Simulation summary

We ran rev-vdW-DF2 on an ordered monolayer of the carboxylic acid C12H24O2 (R-COOH → RCOO* + ½ H2, R = undecyl) on clean tantalum (110) surface (3.72 molecules per nm², 2 per cell) (remark: not checked against measurements; a carboxylate has bent over, and binds through its carbon too) and found that its average reaction energy per adsorbate (uncoated surface and gas as reference, negative = favourable) is -4.35 eV and its monolayer formation energy per unit area from the uncoated surface and the gas (negative if favourable) is -16.2 eV/nm². When the attack of aqueous OH⁻, accompanied by N(CH3)4⁺, that breaks the Ge–Ge bond of the Ge cluster model GeH(GeH3)2-GeH3 (3 further explicit waters, etchant at 1 mol/L, its parts already together, direct path with no adduct) is calculated with r2SCAN-D4/SMD//B3LYP-D4 (remark: this method missed its lab check; ωB97M-V's barriers for Ge and SiGe are far above those from measured etch rates), the effective activation Gibbs energy at 25 °C (maximum rise above the lowest preceding minimum, reactants included) is 96.0 kJ mol⁻¹ and the log10 of the per-bond transition state theory rate in s⁻¹ at 25 °C with 1 M preformed etchant complex is -4.0. When the surface reaction Hf(NH)F3(ads) → Hf(HF)NF2(ads) on HfN(100) with Hf/N termination is calculated with harmonic transition-state theory on rev-vdW-DF2 (remark: this method missed its lab check on barriers; probably too high; no saddle, and the path may rise further), the log10(k_1/s⁻¹), forward step, T = 200 °C is -18.1, the log10(k_1/s⁻¹), forward step, T = 300 °C is -12.5 and the log10(k_1/s⁻¹), forward step, T = 400 °C is -8.5. We ran PBEsol on ZnS with the flat-layer hexagonal structure, held unbuckled (stress-free) and found that its lattice parameter a is 3.945 angstrom and its c lattice parameter is 5.685 angstrom. When interstitial Pd in Al2SbAs [P-4m2] (an ordered alloy) is calculated with DD-RSH-CAM (remark: a lower state may be missing; this method missed its lab check on levels), the zero-phonon line energy E_ZPL for capture of an electron by the defect with charge +1 is 1.12 eV. We ran r2SCAN ΔSCF on r2SCAN+rVV10 geometries on a C atom (in CH3; bonded to 3 H, and to Ga of the surface; one of 2 alike) of reacted AlMe3 (split into CH3Al (on Ga and N) and 2 × CH3 (on Ga)) on clean GaN(10-10) (coverage 1.01 per nm²) (remark: its lab check passed, but had no case like this; other products may be lower) and found that its C 1s core ionization energy (relative to the vacuum level of the surface with no adsorbate, calibrated using one experimental peak) is 288.40 eV. When gaseous MoO2(CH3S)Cl is calculated with ωB97X-D3(BJ), the permanent dipole moment is 3.20 D. When a defect pair of substitutional silicon on the aluminum site and substitutional carbon on the oxygen site in α-Al2O3 (charge 0, C1 symmetry) is calculated with RPBE at r2SCAN's lattice, the d(C–Si) at the defect is 1.790 angstrom. When an O atom (bonded to 2 In and 1 Ga; 3.59 Å from the defect) at an O vacancy (charge +2; the missing O was bonded to 1 In and 2 Ga; nearest metals Ga at 1.9 Å, Ga at 2.1 Å, In at 2.4 Å, In at 3.4 Å and In at 3.6 Å) in amorphous In-Ga oxide (In:Ga = 1:1) is calculated with r2SCAN (remark: not checked against measurements; a learned potential made the glass; without the cell's charged background, about 0.2 eV higher per unit of positive charge; with the core hole its sign may differ), the initial-state O 1s core-level shift (CLS) from the mean O binding energy in the defect-free film is -0.38 eV and the O 1s binding energy shift in the initial-state approximation, relative to the same atom without the defect is 0.02 eV. We ran PBEsol on the band of the C-C stretch of CH3 bonded to C (2 modes per cell) at the reacting site after the step ZnEt2 → ZnEt* + Et* on pristine Ru(0001) (1.0 nm² cell) (remark: such values missed their lab check in r2SCAN+rVV10; the product may have lower forms) and found that its intensity-weighted band centre (harmonic) is 999 1/cm. We ran RPBE ΔSCF on r2SCAN+rVV10 geometries on a C atom (bonded to 3 H and Ga, and to W of the surface; one of 2 alike) of intact adsorbed GaMe3 on bare W(110) surface (coverage 0.88 per nm²) (remark: its lab check passed, but had no case like this; at best metastable, as a reacted form is lower) and found that its C 1s BE (vs. E_F, one-point calibration to experiment) is 283.46 eV. We ran PBE0-D3(BJ)//ωB97X-D3(BJ) on the bimolecular gas-phase exchange MoBr4 + BCl3 → MoBr3Cl + BBrCl2 (remark: not checked against measurements) and found that its enthalpy change of the reaction at 298 K is 19.0 kJ mol⁻¹. We ran HSE06 on r2SCAN geometries on an O atom (bonded to 4 Zn; 2.60 Å from the defect) at an O vacancy (charge +2; the missing O was bonded to 1 Ga and 2 Zn; nearest metals Zn at 1.9 Å, Ga at 2.2 Å, Zn at 2.6 Å, Ga at 3.2 Å and Ga at 3.9 Å) in non-crystalline Ga-Zn oxide of metal composition Ga:Zn = 1:2 (remark: such values missed their lab check; a learned potential made the glass; includes a lasting rearrangement of the glass) and found that its C_Q(¹⁷O) is 5.21 MHz. We ran r2SCAN on an O atom (bonded to 1 In and 2 Ga; 2.44 Å from the defect) at interstitial H (charge -1; as H on metal; nearest metals Ga at 1.5 Å, Ga at 2.6 Å, Ga at 2.7 Å, In at 2.8 Å and Ga at 3.1 Å) in non-crystalline In-Ga oxide of metal composition In:Ga = 1:5 (remark: such values missed their lab check; a learned potential made the glass; usually not the lowest form at this charge; includes a lasting rearrangement of the glass) and found that its C_Q(¹⁷O) is 5.37 MHz and its asymmetry η_Q of the quadrupole coupling tensor is 0.51. When a single Ru adatom on Cu(111) with Ti in a quarter of its top layer is calculated with RPBE (remark: the same calculation in r2SCAN+rVV10 missed its lab check on metal adatoms; the added element's arrangement is assumed), the adatom adsorption energy, E_ads = E(slab+atom) − E(slab) − E(atom) is -4.667 eV. When the reaction of H2O2 with Si(OH)3(OBF2) in water to give BF2(OOH) and Si(OH)4 (undissociated molecules at 1 mol/L in pure water, no explicit solvent) is calculated with ωB97M-V/SMD//B3LYP-D4 (remark: checked against only a few measurements), the ΔG_rxn at 25 °C is 12.8 kJ mol⁻¹ and the Δ_rE (electronic) is 19.6 kJ mol⁻¹.